First-principles data

compound & system & method & remark & result \\
\hline
m-HfO2 (110) slab in vacuum (P21/c, 8 cation layers) & 2×1 in-plane supercell, unpassivated & r²SCAN+rVV10 & not checked against measurements & average nearest-neighbour bond length in cation plane 1 counted inwards from the surface (mean of upper and lower faces) 2.063 Å; average nearest-neighbour bond length in cation plane 2 counted inwards from the surface (mean of upper and lower faces) 2.122 Å; average nearest-neighbour bond length in cation plane 3 counted inwards from the surface (mean of upper and lower faces) 2.117 Å; average nearest-neighbour bond length in cation plane 4 counted inwards from the surface (mean of upper and lower faces) 2.123 Å \\
a free-standing (100) film of 6 cation layers cut from monoclinic (P21/c) ZrO2 & 2×1 cell, bare & r²SCAN+rVV10 & not checked against measurements & average nearest-neighbour bond length in cation plane 1 counted inwards from the surface (mean of upper and lower faces) 2.086 Å; average nearest-neighbour bond length in cation plane 2 counted inwards from the surface (mean of upper and lower faces) 2.139 Å; average nearest-neighbour bond length in cation plane 3 counted inwards from the surface (mean of upper and lower faces) 2.144 Å \\